Computed values

optB88-vdW//rev-vdW-DF2 run on the reaction NH3* + Br* → NH2* + HBr* on Mo(321) precovered with 6.3 Br per nm², 1.11 nm² cell (remark: the same calculation in rev-vdW-DF2 missed its lab check on clean surfaces' barriers; the layer rearranges into a higher form than its reference, and a lower one may exist) finished: activation energy relative to the separately adsorbed reactants = 1.70 eV
r2SCAN+rVV10 run on freestanding (110)-oriented tetragonal ZrO2 (P42/nmc) thin film with a thickness of 6 cation layers, indexing cell: 3.6 × 3.6 × 5.2 Å, surface substitution: 3 O by 2 N, substitutions per face: 1 per 26 Å² cell (remark: not checked against measurements; it may have no barrier to the lower form; only metastable) finished: surface stress along the 5.08 Å cell edge (tensile positive) = -0.81 N/m, transverse surface stress (90° to the 5.08 Å cell axis, tensile > 0) = 2.64 N/m, magnitude of the shear component of the surface stress along the 5.08 Å axis = 0.03 N/m
ωB97X-D3(BJ) run on reactant complex of the gas-phase oxidative addition MoHCp(CO)2 + HCl → MoH2CpCl(CO)2, multiplicity: singlet finished: chlorine–hydrogen distance for the bond that the reaction cleaves = 1.28 angstrom, bond order (Mayer) of the Cl–H bond broken on going from reactants to products = 0.94, r(Mo–Cl) for the bond made in the reaction = 2.58 angstrom, molybdenum-chlorine bond order from Mayer analysis for the bond that the reaction forms = 0.38, r(Mo–H) for the bond made in the reaction = 3.14 angstrom, molybdenum-hydrogen bond order from Mayer analysis for the bond that the reaction forms = 0.00
transition-state theory on r2SCAN+rVV10 run on amorphous HfAl2O5 network, reaction Al-O + H2 → Al-H + H-O of one molecule with one Al-O bond, scission of one typical 1.79 Å bond, first shell of attacked Al: 4 O, of departing O: 1 Al + 2 Hf, O-centered angles involving this bond 120° and 128° (remark: not checked against measurements; a learned potential made the glass; other bonds change too; the search is unsure in glasses with a metal; the attacked bond doesn't fully break; no tunnelling or back reaction) finished: log₁₀ of the elementary-step rate constant in s⁻¹ once the molecule has reached the bond, at 400 °C = -4.2, base-10 logarithm of the per-bond reaction rate in s⁻¹ under equilibrium with the gas phase (p = 1 bar, T = 400 °C) = -12.9, log₁₀ of the elementary-step rate constant in s⁻¹ once the molecule has reached the bond, at 900 °C = 2.9, base-10 logarithm of the per-bond reaction rate in s⁻¹ under equilibrium with the gas phase (p = 1 bar, T = 900 °C) = -4.7
ωB97M-V/SMD//B3LYP-D4 run on SiF3-NHSiH3 + HF reaction in water (Si–N bond breaking, silicon nitride cluster model), 6 added explicit waters, c(etchant) = 1 mol/L, along the associative path (remark: this method missed its lab check) finished: free energy of the pre-reaction complex with respect to the isolated reactants at 25 °C = 34.3 kJ/mol, first transition-state free energy with respect to infinitely separated reactants (silicon–fluorine bond formation and hydrogen transfer, 25 °C) = 36.3 kJ/mol, ΔG of the first intermediate (adduct) vs. separated reactants at 25 °C = -13.0 kJ/mol, ΔG(separated reactants → TS2) at 25 °C (H transfer) = -1.4 kJ/mol, ΔG of the second intermediate vs. separated reactants (adduct, 25 °C) = -22.6 kJ/mol, Gibbs free energy of TS3 (Si-O bond formation) relative to the separated reactants at 25 °C = -3.7 kJ/mol
transition-state theory on RPBE with r2SCAN+rVV10's prefactor run on single Co atom adsorbed on Cu(110) (remark: the same calculation in r2SCAN+rVV10 missed its lab check on barriers; the adatom is metastable, as it's lower once it enters or rearranges the surface; the prefactor is assumed, and may be tenfold off) finished: jump rate per path along the easiest diffusion direction at 25 °C = 1.7e+07 s⁻¹, jump rate per path along the easiest diffusion direction at 100 °C = 2e+08 s⁻¹, jump rate per path along the easiest diffusion direction at 250 °C = 3.5e+09 s⁻¹, jump rate per path along the easiest diffusion direction at 400 °C = 1.7e+10 s⁻¹
r2SCAN+rVV10 run on lanthanum- and gadolinium-doped Pca2_1 Hf0.5Zr0.5O2 with the two dopants on 6.25% and 6.25% of the cation sites respectively and 3.12% of the O sites vacant for charge compensation, 0 GPa, one Hf14Zr14La2Gd2O62 quasirandom supercell, spatially uniform +P to −P switching, tetragonal pathway (remark: not checked against measurements; the tetragonal structure is distorted; the reversed state isn't stable) finished: Eb to reach the tetragonal phase = 22.7 meV per formula unit
rev-vdW-DF2//r2SCAN+rVV10 run on acetylacetone (enol) adsorbed on hydroxylated tetragonal SrTiO3(001), SrO-ended, with 3.3 OH that bridge two Sr and 3.3 lattice OH per nm², coverage 0.83 per nm², intact (remark: not checked against measurements; the real surface's reconstruction is left out; the surface is metastable, as it has a lower form; at best metastable, as a reacted form is lower in r2SCAN+rVV10; a bond of the surface opens) finished: adsorption energy E_ads (negative = exothermic) = -1.08 eV
B2GP-PLYP-D3(BJ)//ωB97X-D3(BJ) run on gas-phase dissociative electron attachment e⁻ + AsMe2(NHtBu) → AsMe2 + NHtBu⁻ (remark: not checked against measurements) finished: thermodynamic threshold (T = 0 K) = 1.99 eV
r2SCAN+rVV10 run on atomic N adsorbed on Pt(111), with a quarter layer of O in fcc hollows (2×2), 0.94/nm² coverage (remark: the program warned about an electronic state; a lower site may have been missed; at best metastable, as a reacted form is lower in r2SCAN+rVV10; a bond of the surface opens) finished: E_def(surface) = 2.43 eV, adsorbate-slab interaction energy, excluding deformation energies = -6.38 eV, E_ads,nl (nonlocal dispersion part of the adsorption energy) = -0.10 eV, zero-point energy change upon adsorption (ΔZPE) = 0.11 eV, harmonic wavenumber of the highest-frequency adsorbate mode = 1263 1/cm
r2SCAN ΔSCF on r2SCAN+rVV10 geometries run on clean (010) face of orthorhombic NiSi (Pnma, shortest axis b), surface Ni atom (bonded to 4 Si, and to 2 C of the adsorbate; 0.2 Å above the adsorbate-free surface's top heavy atom) beside intact adsorbed CoCp(CO)2, adsorption density 0.89 nm⁻² (remark: its lab check passed, but had no case like this; the thin slab distorts; the surface is metastable, as it has a lower form; partly dissociated, with a bond stretched by over 18%) finished: ΔBE(Ni 2p3/2) vs. the substrate peak = -0.58 eV, Ni 2p3/2 core-level shift from the substrate line (final-state part only) = -0.01 eV
DFT-r2SCAN run on monoclinic Al7BN8 [Cm], Ar interstitial, ordered alloy (remark: the guest may have taken a host atom's site) finished: nearest-neighbour Ar–Al distance, charge state +3 = 2.37 angstrom, nearest-neighbour Ar–Al distance, charge state +2 = 2.42 angstrom
DFT-PBEsol run on IrAl3 [P63/mmc], Na3As-type structure, in tension along [10-10], other stresses relaxed (remark: the same calculation in r2SCAN missed its lab check; the crystal gives way abruptly) finished: theoretical tensile strength, taken at the first true-stress peak = 9.24 GPa
r2SCAN+rVV10//rev-vdW-DF2 run on solid W(C12H21N2)2(NtBu)O (C12H21N2 has SMILES Cc1c(C(C)(C)C)n[n-]c1C(C)(C)C), molecular crystal, space group P-1, 4 formula units per primitive cell, hypothetical packing copied from the Mo analogue (remark: the same calculation in rev-vdW-DF2 missed its lab check on differences between like compounds) finished: sublimation energy excluding zero-point and thermal contributions = 170.5 kJ/mol, sublimation enthalpy at 298 K, estimated as the static lattice energy magnitude minus 2RT = 165.6 kJ/mol
LAK on r2SCAN geometries run on amorphous In-Ga-Zn oxide (In:Ga:Zn = 2:1:3), 36 Zn atoms, defect-free, quenched sample 7 (remark: such values missed their lab check; a learned potential made the glass) finished: mean abs(C_Q) of Zn-67 over all sites = 22.4 MHz, average absolute nuclear quadrupole coupling constant (C_Q) of ⁶⁷Zn for the 30 sites with 4-fold oxygen coordination = 22.4 MHz, average absolute nuclear quadrupole coupling constant (C_Q) of ⁶⁷Zn for the 5 sites with 5-fold oxygen coordination = 16.1 MHz
DFT-r2SCAN run on amorphous In-Zn oxide (In:Zn = 5:1), In atom (bonded to 5 O; 3.89 Å from the defect) at an O vacancy (charge 0; the missing O was bonded to 3 In and 1 Zn; nearest metals In at 2.1 Å, Zn at 2.1 Å, In at 2.1 Å, In at 2.4 Å and In at 3.8 Å) (remark: such values missed their lab check, which had only other elements; a learned potential made the glass; it may ionize in a larger cell) finished: QCC C_Q for In-115 = 149 MHz, EFG asymmetry parameter η = 0.26
DFT-r2SCAN run on α-Al2O3 [R-3c], C on Al's site next to Ga on Al's site, charge +3, C1 symmetry, local vibrational mode: the 3rd highest of 3, mostly of atoms other than the defect's C (remark: its lab check passed, but had no case like this) finished: harmonic vibrational frequency = 1050 1/cm
DFT-r2SCAN run on amorphous Ga2O3, O atom (bonded to 3 Ga; 3.05 Å from the defect) at interstitial H (charge -1; as H on metal; nearest metals Ga at 1.6 Å, Ga at 2.5 Å, Ga at 3.0 Å, Ga at 3.2 Å and Ga at 3.3 Å) (remark: such values missed their lab check; a learned potential made the glass; usually not the lowest form at this charge; includes a lasting rearrangement of the glass) finished: oxygen-17 quadrupolar coupling C_Q = 5.18 MHz, EFG asymmetry parameter η = 0.62
rev-vdW-DF2 run on elementary step HCN* → CH* + N* on N-covered Ir(111) with 3.9 preadsorbed N atoms per nm², 1.03 nm² of surface per periodic cell (remark: the barrier may be too high, as the path starts above the reactants' lowest state; the layer rearranges into a higher form than its reference, and a lower one may exist) finished: C-N bond length in the transition state (breaking bond) = 1.75 angstrom, abs(ν_imag) at the TS, rigid slab = 471 1/cm, transition-state net Bader charge of the adsorbate = -0.77 e, ZPVE correction to the forward barrier height = -0.05 eV
HSE06 on r2SCAN geometries run on amorphous InGaZnO_x (In/Ga/Zn molar ratio 5/1/6), Zn atom (bonded to 4 O; 3.03 Å from the defect) at an O vacancy holding one H (charge -1; as H on metal; the missing O was bonded to 2 In and 2 Zn; nearest metals Zn at 1.8 Å, In at 1.9 Å, In at 1.9 Å, Zn at 2.5 Å and Zn at 3.1 Å) (remark: such values missed their lab check; a learned potential made the glass; the structure isn't a minimum in HSE06; metals trap two of the electrons, and in HSE06 such forms are almost never as stable as charge +1) finished: ⁶⁷Zn NMR quadrupolar coupling parameter C_Q = -21.3 MHz
HSE06 on r2SCAN geometries run on amorphous Ga-Zn oxide (Ga:Zn = 5:1), Ga atom (bonded to 4 O; 3.69 Å from the defect) at interstitial H (charge +1; as a hydroxyl; nearest metals Ga at 2.3 Å, Ga at 2.3 Å, Ga at 2.5 Å, Ga at 3.3 Å and Ga at 3.3 Å) (remark: such values missed their lab check; a learned potential made the glass) finished: nuclear quadrupole coupling constant C_Q of ⁷¹Ga = 15.9 MHz
DD-PBE0 on HSE06 geometries run on wurtzite aluminium nitride [P63mc], Ge-Li pair (Ge(Al)–Li(Al)), charge 0, spin 1/2, about Cs symmetry, nucleus: Ge with 4 N at 1.82 to 1.89 Å, part of the defect, 4.93 Å from the atom with the most spin finished: CQ(⁷³Ge) = 22.0 MHz, Voronoi atomic spin population ρ = 0.001 electrons
HISS run on wurtzite gallium mononitride [P63mc], Al-vacancy pair (Al(Ga)–V(N)), total spin moment of 1 μB in the +2 charge state and 0 μB in the +1 charge state (remark: one charge is never the lowest (negative U); the pair isn't bound at some charges; this method missed its lab check) finished: E(+/2+) - E_VBM = 0.92 eV, E_CBM - E(+/2+) = 3.14 eV
r2SCAN+rVV10 on rev-vdW-DF2 geometries run on bare monoclinic HfO2(001), ordered monolayer of the carboxylic acid C7H5F9O2 (R-COOH → RCOO* + H*, R = 1H,1H,2H,2H-perfluorohexyl, H* on a surface anion), 3.79 molecules per nm², 1 per cell (remark: not checked against measurements; the surface may rebuild to a lower form; includes a rearrangement of the surface) finished: monolayer formation energy per molecule from the uncoated substrate and the vapor (negative values favorable) = -3.21 eV
HSE06 ΔSCF run on a-SiO2-coated a-InGaZnO4 (model structure 2), added F atom (bonded to 1 Ga at 1.85 Å; 4.0 Å into the amorphous InGaZnO4 from the interface) at an O vacancy with added F (charge +1; 4.0 Å into the amorphous InGaZnO4 from the interface) in a stack (remark: atoms' shifts narrowly missed their lab check; one small model of the interface; includes a wider rearrangement of the stack; atoms move off their sites) finished: XPS binding energy of F 1s from the valence-band edge of amorphous InGaZnO4, with single-line calibration to experiment = 682.30 eV
r2SCAN ΔSCF on r2SCAN+rVV10 geometries run on hydroxylated hexagonal La2O3(0001) surface at a coverage of 10.0 OH nm⁻², O atom (in C5H7O2; bonded to C, and to 2 La of the surface) of reacted acetylacetone (enol) (split into C5H7O2 (on La) and H (on O)), adsorption density 0.83 nm⁻² (remark: not checked against measurements; one of several forms of this termination; the surface is metastable, as it has a lower form; other products may be lower) finished: initial-state part of the O 1s shift (relative to O bonded to C in gaseous Hacac) = -0.49 eV
r2SCAN-D4//ωB97X-D3(BJ) run on the reactant complex of the gas-phase ligand exchange Cu(acac)2 + Al(C2H5)3 → Cu(C2H5)(acac) + Al(C2H5)2(acac), doublet; acac: acetylacetonate (remark: not checked against measurements) finished: ΔH_298 with respect to the isolated reactants = -95.5 kJ/mol
DFT-r2SCAN run on amorphous Ga-Zn mixed oxide with a molar Ga-to-Zn ratio of 2:1, Ga atom (neighbours O at 1.89, 1.90, 1.92 and 2.31 Å; nearest metal Ga at 2.70 Å; 2.25 Å from the defect) with the most spin in its sphere at an O vacancy holding one H (charge 0; as H on metal; the missing O was bonded to 2 Ga and 1 Zn; nearest metals Zn at 1.7 Å, Ga at 1.8 Å, Ga at 2.2 Å, Zn at 3.8 Å and Zn at 3.8 Å) (remark: a learned potential made the glass; the structure isn't a minimum in HSE06; it may ionize in a larger cell; this form is never the stable one in HSE06) finished: s-projected atomic spin population (PAW sphere) = 0.161 electrons, spin-up minus spin-down p occupancy of the atom's PAW sphere = 0.107 electrons, d-orbital spin population in the atom's PAW sphere = 0.001 electrons
r2SCAN molecular dynamics run on α-quartz SiO2(0001) with 9.7 geminal silanols per nm², after 6.3 exchanges per nm² of OH for F, one impact of a neutral 25 eV Ar atom, incident along the normal, on a line that passes 0.42 Å from F at the top and 1.70 Å from H 0.1 Å below the top, slab at 0 K, depths below the host's highest atom, negative above it (remark: the total energy wasn't well conserved; one trajectory, not a mean) finished: projectile KE after 1.2 fs = 25.01 eV, projectile KE after 7.1 fs = 24.85 eV, projectile KE after 13 fs = 23.06 eV, projectile KE after 20.4 fs = 11.17 eV, projectile KE after 34 fs = 3.17 eV, projectile KE after 50.2 fs = 2.68 eV
r2SCAN with semicore states run on amorphous In-Zn mixed oxide with a molar In-to-Zn ratio of 1:1, O atom (bonded to 4 In at 2.11 to 2.27 Å) (the higher in coupling of 2 such), quenched, defect-free, sample ID 6 (remark: such values missed their lab check; a learned potential made the glass) finished: oxygen-17 quadrupolar coupling C_Q = 1.92 MHz
DFT-r2SCAN run on amorphous In-Ga oxide (In:Ga = 1:5), In atom (bonded to 5 O; 2.59 Å from the defect) at an O vacancy holding one H (charge +1; as H on metal; the missing O was bonded to 1 In and 2 Ga; nearest metals Ga at 1.7 Å, Ga at 1.8 Å, In at 2.6 Å, Ga at 3.3 Å and In at 3.7 Å) (remark: such values missed their lab check, which had only other elements; a learned potential made the glass) finished: QCC C_Q for In-115 = -271 MHz, EFG asymmetry parameter η = 0.73
DFT-r2SCAN run on amorphous In-Ga mixed oxide with a molar In-to-Ga ratio of 1:1, H atom (of a hydroxyl; nearest O at 0.971 and 2.14 Å; its O has Ga at 2.03 Å (which has 5 O), Ga at 2.10 Å (5 O), In at 2.31 Å (6 O)) at interstitial H (charge +1; as a hydroxyl; nearest metals Ga at 2.5 Å, In at 2.6 Å, Ga at 2.6 Å, Ga at 2.7 Å and In at 2.8 Å) (remark: such values missed their lab check, which had only other elements; a learned potential made the glass; includes a lasting rearrangement of the glass) finished: ²H quadrupolar coupling constant (C_Q) = 0.274 MHz, EFG asymmetry parameter η = 0.04